Q: What does HSE06 give for Li2MgSnTe4 (I-4)?
A: The computed band gap is 1.96 eV.

Task: estimate the r2SCAN result for CsKO3Te (P-3m1).
Answer: energy of formation -1.64 eV per atom

Task: estimate the r2SCAN+rVV10 result for CsCaLuF6 (F-43m).
Answer: energy of formation -4.02 eV per atom

Task: estimate the r2SCAN+rVV10 result for O5Ti3 (C2/m).
Answer: energy of formation -3.27 eV per atom
As measured, O5Ti3 (monoclinic, C2/m) has a formation enthalpy of -2461 kJ/mol (298 K).

Task: estimate the a learned potential, which relaxed it where DFT didn't result for AgO4Rb2V (P2_1).
Answer: volume, as a learned potential alone relaxes it 17.86 Å³ per atom, formation energy, as a learned potential alone relaxes it -1.919 eV per atom and energy above rivals, as a learned potential alone relaxes it 43 meV per atom

Q: What does r2SCAN, for one domain at 0 K give for Li2BeH4 (Pc)?
A: The size of the longitudinal piezoelectric coefficient d along c is 28.2 pC/N.

Q: What does r2SCAN, on the structure from HSE06 give for BiCs2Nb5O15 (P4bm)?
A: The electronic permittivity in r2SCAN is 4.88.

Task: estimate the HSE06 result for BiF6K (R-3).
Answer: computed least direct gap 5.56 eV

Task: estimate the PET-OMAD, anharmonic (SCPH), static frequency at 300 K (on a structure that the potential relaxed and DFT didn't) result for Cs6OTe2 (Fm-3m) (temperature: 300).
Answer: static frequency of the lowest optical mode at Γ at 300 K by SCPH in a learned potential 21 cm⁻¹

Q: What does r2SCAN+U give for FeNi3O4 (C2/m)?
A: The energy of formation is -1.28 eV per atom.

Task: estimate the r2SCAN, for the best-conducting or the mean polarisation result for Cd2Hg2Na11 (C222).
Answer: energy of the lowest plasmon for the best-conducting or the mean polarisation 6.94 eV

Q: What does HSE06 give for I5PtRhS (P-1)?
A: The computed band gap is 1.04 eV.

Task: estimate the a learned potential, harmonic, on a structure that the potential relaxed and DFT didn't result for Na3PO4 (P21/m).
Answer: lowest optical phonon at Γ (negative if imaginary) by a learned potential 64 cm⁻¹, highest phonon at Γ without the LO shift by a learned potential 1095 cm⁻¹, lowest phonon among the waves that double the cell (negative if imaginary) by a learned potential 26 cm⁻¹, most imaginary phonon (negative, or 0 if there is none) by a learned potential 0 cm⁻¹, top of the phonon spectrum by a learned potential 1140 cm⁻¹ and mean phonon frequency by a learned potential 401 cm⁻¹

Task: estimate the r2SCAN, of the electrons alone, at long wavelengths result for pyrochlore AlF3.
Answer: birefringence 0.000 and refractive index 1.300
Experimentally, AlF3 (R-3c) has a refractive index of 1.38 (average index).

Task: estimate the r2SCAN+rVV10 result for As7CsK2P4 (P-1).
Answer: density 3.42 g/cm³, energy above competing phases 36 meV/atom and cohesive energy 3.05 eV/atom

Task: estimate the r2SCAN result for Sc2WO6 (P321) (remark: without LO-TO splitting).
Answer: top optical phonon 850 cm⁻¹

Q: What does HSE06 give for CsF5K2Pd (P4/mbm)?
A: The energy of formation is -2.42 eV per atom.

Q: What does isotropic Eliashberg theory in PBEsol, with spin-orbit coupling give for C2PdTh2 (I4/mmm)?
A: The superconducting temperature by isotropic Eliashberg theory, with spin-orbit coupling is 0.0 K.

Task: estimate the r2SCAN result for InLi2Mg2 (R-3m).
Answer: density 2.90 g/cm³, energy above competing phases 15 meV/atom, cohesive energy 2.02 eV/atom and states at Fermi level 0.22 per eV per atom

Q: What does HSE06 give for chalcostibite-type CuSbSe2?
A: The computed band gap is 0.88 eV.
Measurements on it find an optical gap of 1.05 eV.

Task: estimate the r2SCAN result for Hf2Pt (I4/mmm).
Answer: net moment 0.00 μB per atom

Q: What does r2SCAN+rVV10 give for CeLi4Si2 (R-3m)?
A: The density is 2.94 g/cm³, the energy above competing phases is 30 meV/atom and the cohesive energy is 3.29 eV/atom.

Task: estimate the a model fitted to full electron-phonon transport (PBEsol, on bands fitted to HSE06's, with spin-orbit coupling) result for antifluorite Li2Te (Fm-3m) (carriers: holes).
Answer: best power factor with holes, as a mean over directions, by a model fitted to full matrix elements 5.9 μW/(cm K²)

Q: What does r2SCAN+rVV10 give for HNaO (P2_1/c)?
A: The lowest optical vibration is 92 cm⁻¹, the highest vibration at Γ, with the longitudinal shift is 3656 cm⁻¹ and the frequency of Na in step with its own copies is 213 cm⁻¹.

Task: estimate the r2SCAN result for Au2Ra (P6/mmm).
Answer: density 11.42 g/cm³, cohesive energy 3.52 eV/atom and states at Fermi level 0.274 per eV per atom

Task: estimate the BEEF-vdW result for NSSc2 (P6_3/mmc) (compare: mixture).
Answer: formation energy in BEEF-vdW -1.865 eV per atom, spread of the formation energy over BEEF-vdW's ensemble 0.210 eV per atom, spread of the energy above the mixture of its competing phases 10 meV per atom and share of the ensemble in which it lies below the mixture of its competing phases 2 %

Q: What does PBEsol give for Ge5Li5Mg3Pd5 (R3m) (wavelength: 532, thickness: 10)?
A: The contrast of the reflectance between polarisations at 532 nm is 3 points.

Task: estimate the r2SCAN result for CaPd2Ti (P4/mmm).
Answer: volume 18.6 Å³ per atom

Task: estimate the r2SCAN result for Mg2ZnN2 (P-3m1).
Answer: net moment 0.00 μB per atom

Q: What does HSE06 give for CNNaS (R3m) (remark: without LO-TO splitting)?
A: The top optical phonon is 2137 cm⁻¹.

Q: What does PBEsol give for CaPPt3 (P4/nmm)?
A: The net moment is 0.00 μB per atom.

Task: estimate the r2SCAN result for B2Hf3O12Sr3 (P-62m) (remark: without LO-TO splitting).
Answer: top optical phonon 1378 cm⁻¹